First-principles data

According to r²SCAN, the Cl_Mo–F_Mo pair (with F off-center) in cubic Mo (Im-3m, no. 229) (supercell of 108 sites, pair distance 2.41 Å, ideal sites 2.73 Å apart, no shared host neighbours, F with 4 neighbouring Mo) has a shortest F-Mo distance of 2.14 Å and a displacement of F off the lattice site of 1.16 Å.